PBEsol on r²SCAN+rVV10 geometries gives a free-standing (100) film of 6 cation layers cut from polar orthorhombic (Pca21) HfO2 (polar axis c, at +1.5% biaxial strain, bare) (remark: not checked against measurements; it may have no barrier to the lower form; only metastable) a surface energy (mean of both faces, relative to the equally strained crystal) of 1.62 J/m2, a total energy referenced to the zero-strain bulk monoclinic phase (space group P21/c) of 518.6 meV per cation and a magnitude of the vacuum-level offset between the two faces of 0.00 eV.
PBEsol on r²SCAN+rVV10 geometries gives a freestanding anatase (I41/amd) TiO2 (100) slab with 8 cation layers (2×1 cell, with 7 HF taken up on each face per 72 Å² cell) (remark: not checked against measurements) a surface energy (mean of both faces, relative to the crystal and free HF at 0 K) of -1.01 J/m2 and a reaction energy per HF taken up by the bare film (negative if exothermic) of -1.094 eV.
r²SCAN on r²SCAN+rVV10 geometries predicts that a freestanding Hf0.5Zr0.5O2 membrane with (111) faces and 5 cation layers, derived from the polar oIII polymorph (Pca2_1) (polar axis c, Hf and Zr in alternate planes, with 1 × (OH⁻ added on the positive face and H⁺ added on the negative face) per 45 Å² cell) (remark: not checked against measurements) has a surface energy (mean of both faces, relative to the crystal and free H2O at 0 K) of 1.01 J/m2, an energy measured from the monoclinic (P21/c) bulk and a reservoir of free H2O at 0 K of 341.3 meV per cation, an energy of the parent bulk crystal relative to the bulk monoclinic (P21/c) phase of 54.6 meV per cation and an E_ads per charge pair put on the faces of the bare film by taking up H2O (negative if favourable) of -2.275 eV.
one-shot HSE06 on r²SCAN+rVV10 orbitals and geometries predicts that a substrate-free ZrO2 film 5 cation layers thick, cut parallel to the (-111) plane of the monoclinic P21/c crystal (with 1 HCl taken up on each face per 44 Å² cell) (remark: not checked against measurements) has a surface energy (mean of both faces, relative to the crystal and free HCl at 0 K) of 0.41 J/m2, an energy measured from the monoclinic (P21/c) bulk and a reservoir of free HCl at 0 K of 112.8 meV per cation and a reaction energy per HCl taken up by the bare film (negative if exothermic) of -1.763 eV.
PBEsol on r²SCAN+rVV10 geometries gives a free-standing (100) film of 6 cation layers cut from β (C2/m) Ga2O3 (indexed on a 12.2 × 3.0 × 5.8 Å cell, 2×1 cell, with 1 H2O taken up on each face per 35 Å² cell) (remark: the same calculation in r2SCAN+rVV10 missed its lab check) a surface energy (mean of both faces, relative to the crystal and free H2O at 0 K) of 0.29 J/m2 and a reaction energy per H2O taken up by the bare film (negative if exothermic) of -0.654 eV.
PBEsol on r²SCAN+rVV10 geometries gives a free-standing (100) film of 8 cation layers cut from rutile (P42/mnm) GeO2 (bare) (remark: not checked against measurements) a surface energy (mean of both faces) of 1.03 J/m2, a ΔE vs. bulk rutile (P42/mnm) of 204.5 meV per cation and a magnitude of the vacuum-level offset between the two faces of 0.00 eV.
HSE06 on r²SCAN+rVV10 geometries predicts that a (0001) slab in vacuum with 6 cation layers cleaved from bulk wurtzite AlN (space group P6_3mc) (2×2 cell, with 3 × (NH2⁻ added on the positive face and H⁺ added on the negative face) per 33 Å² cell) (remark: not checked against measurements) has a surface energy (mean of both faces, relative to the crystal and free NH3 at 0 K) of 0.61 J/m2 and an excess energy over bulk wurtzite (space group P63mc) and isolated NH3 at 0 K of 106.4 meV per cation.
one-shot HSE06 on r²SCAN+rVV10 orbitals and geometries predicts that a (10-10) slab in vacuum with 6 cation layers cleaved from bulk wurtzite GaN (space group P6_3mc) (2×1 cell, with 2 H2O taken up on each face per 33 Å² cell) (remark: the same calculation in r2SCAN+rVV10 missed its lab check) has a surface energy (mean of both faces, relative to the crystal and free H2O at 0 K) of -0.48 J/m2 and a reaction energy per H2O taken up by the bare film (negative if exothermic) of -2.339 eV.